{"compound": "Hf5MoNi4", "space_group": "P4/mmm", "method": "SevenNet-l3i5 (machine-learned potential)", "compression modulus [GPa]": 156}
{"compound": "LaVMnP2", "space_group": "I-4m2, #119", "method": "PET-OMat-S (machine-learned potential)", "compression modulus [GPa]": 83}
{"compound": "CuC2N3", "space_group": "Cmcm, #63", "method": "rVV10", "compression modulus [GPa]": 19}
{"compound": "Ba2SrZr2HfO9", "space_group": "P-3m1, #164", "method": "SevenNet-0 (machine-learned potential)", "compression modulus [GPa]": 157}
{"compound": "Zr3PtPdNiAl3", "space_group": "P-62c, #190", "method": "MACE-MPA-0 (machine-learned potential)", "compression modulus [GPa]": 134}
{"compound": "Ti2PtNiCu2Al2", "space_group": "P-4m2", "method": "SevenNet-l3i5 (machine-learned potential)", "compression modulus [GPa]": 154}
{"compound": "TaNbNiAl5", "space_group": "Pmm2, #25", "method": "MACE-MPA-0 (machine-learned potential)", "compression modulus [GPa]": 156}
{"compound": "BaMoSe3", "space_group": "Pm-3m, #221", "method": "PBEsol", "compression modulus [GPa]": 80}
{"compound": "Ti4Pt2Si3Ge", "space_group": "Amm2", "method": "MACE-MPA-0 (machine-learned potential)", "compression modulus [GPa]": 154}
{"compound": "NaCuFeTeSe", "space_group": "P3m1, #156", "method": "PET-OMat-S (machine-learned potential)", "compression modulus [GPa]": 36}
{"compound": "Li3PSSe3", "space_group": "Cm, #8", "method": "PET-OMAD-S (machine-learned potential)", "compression modulus [GPa]": 30}
{"compound": "Ga2Al2B3N7", "space_group": "R3m, #160", "method": "MACE-MPA-0 (machine-learned potential)", "compression modulus [GPa]": 237}
{"compound": "Mn2Se3", "space_group": "P21/m, #11", "method": "MACE-MPA-0 (machine-learned potential)", "compression modulus [GPa]": 36}
{"compound": "PtPd2Cu6", "space_group": "C2/m", "method": "EAM (force field)", "compression modulus [GPa]": 127}
{"compound": "CaAuO2", "space_group": "Cmmm", "system": "on the lattice of SrAuO2", "method": "SevenNet-0 (machine-learned potential)", "compression modulus [GPa]": 61}
{"compound": "TiTa2Nb6", "space_group": "P-31m, #162", "method": "SevenNet-0 (machine-learned potential)", "compression modulus [GPa]": 159}